Simulation summary

Q: What does RPBE//r²SCAN+rVV10 give for the reaction ZrH3* + F* + H2(g) → ZrH4* + HF(g) at a top Zr atom (originally bonded to 6 F) on β-ZrF4 (100) surface (in-plane supercell area: 1.54 nm2) (remark: not checked against measurements)?
A: The ΔE of ligand uptake is 2.03 eV.

Q: What does RPBE//r²SCAN+rVV10 give for the reaction Zn* + F* + CF3COOH(g) → Zn(CF3COO)* + HF(g) at a top Zn atom (originally bonded to 4 F and 1 O) on fluorinated wz-ZnO(10-10), 11.9 F nm⁻² (in-plane supercell area: 1.34 nm2) (remark: not checked against measurements; the surface is metastable, as it has a lower form)?
A: The ΔE of ligand uptake is 0.62 eV.

Q: What does RPBE//r²SCAN+rVV10 give for the reaction Al(py)* + pyridine(g) → Al(py)2* (py = pyridine) at the added Al atom (originally bonded to 5 F) on α-AlF3(01-12) carrying one AlF3 adspecies (in-plane supercell area: 1.92 nm2) (remark: not checked against measurements; a state may be metastable; crowded by its periodic images)?
A: The ΔE of ligand uptake is -0.78 eV.

Task: estimate the RPBE//r²SCAN+rVV10 result for the reaction Al(acac)* + F* + Hacac(g) → Al(acac)2* + HF(g) at a top Al atom (originally bonded to 3 O and 3 F) on fluorinated (0001)-oriented alpha-phase Al2O3, fluorine areal density 15.3×10¹⁴ cm⁻² (in-plane supercell area: 1.37 nm2) (remark: not checked against measurements; a state may be metastable).
Answer: ΔE of ligand uptake -0.56 eV

Q: What does rev-vdW-DF2//r²SCAN+rVV10 give for the reaction Hf(SCH3)3* + CH3SH(g) → Hf(SCH3)4* + H* (on O) at a top Hf atom (originally bonded to 6 O) on clean monoclinic HfO2(-111) surface (in-plane supercell area: 1.31 nm2) (remark: not checked against measurements; a state may be metastable; the last uptake includes an O atom's return to its site)?
A: The ΔE of ligand uptake is -0.83 eV.

Task: estimate the HSE06-D3(BJ)//r²SCAN+rVV10 result for the reaction InCl3* + CH3CN(g) → InCl3(CH3CN)* at a top In atom (originally bonded to 5 O) on adsorbate-free In2O3(111) (bixbyite) (in-plane supercell area: 1.78 nm2) (remark: not checked against measurements; a state may be metastable; the last uptake includes an O atom's return to its site).
Answer: ΔE of ligand uptake -0.71 eV

Task: estimate the r²SCAN+rVV10 result for the reaction Zr(CH3)2* + F* + Al(CH3)3(g) → Zr(CH3)3* + AlF(CH3)2(g) at a top Zr atom (originally bonded to 6 F) on β-ZrF4 (-111) surface (in-plane supercell area: 1.80 nm2) (remark: not checked against measurements).
Answer: ΔE of ligand uptake 0.56 eV

Q: What does r²SCAN+rVV10 give for the reaction Ga(tfac)* + F* + Htfac(g) → Ga(tfac)2* + HF(g) (tfac = trifluoroacetylacetonate) at a top Ga atom (originally bonded to 3 F and 2 O) on surface-fluorinated β-Ga2O3(010), 11.6 F nm⁻² (in-plane supercell area: 1.37 nm2) (remark: not checked against measurements; a state may be metastable; the surface is metastable, as it has a lower form)?
A: The ΔE of ligand uptake is 0.19 eV.

Q: What does r²SCAN+rVV10 give for the reaction Si* + F* + HCOOH(g) → Si(HCOO)* + HF(g) at a top Si atom (originally bonded to 3 O and 1 F) on amorphous SiO2 (4.1 F nm⁻²) (in-plane supercell area: 1.45 nm2) (remark: not checked against measurements; a state may be metastable; one patch of a glass that a learned potential made)?
A: The ΔE of ligand uptake is 0.55 eV.

Q: What does r²SCAN+rVV10 give for the reaction ZrI3* + F* + HI(g) → ZrI4* + HF(g) at a top Zr atom (originally bonded to already come out onto the surface, 6.4 Å from its site, and has 6 F) on fluorinated monoclinic ZrO2(-111), with 18.0 F per nm² (in a rebuilt form of the surface, 1.33 nm² cell) (remark: not checked against measurements; a state may be metastable; includes a rearrangement of the surface; the surface has many rebuilt forms, and lower ones may exist; the surface is metastable, as it has a lower form)?
A: The ΔE of ligand uptake is 0.54 eV.

Task: estimate the RPBE//r²SCAN+rVV10 result for the reaction HfI3* + F* + SiI4(g) → HfI4* + SiFI3(g) at a top Hf atom (originally bonded to 6 F) on non-crystalline HfF4 (in-plane supercell area: 1.39 nm2) (remark: not checked against measurements; a state may be metastable; one site of one small amorphous model).
Answer: ΔE of ligand uptake 0.50 eV